DFT results

orthorhombic Ca2ZnO3 in Cmc2_1, No. 36 / r2SCAN / isochoric specific heat at 298 K: 0.638 J/(g K)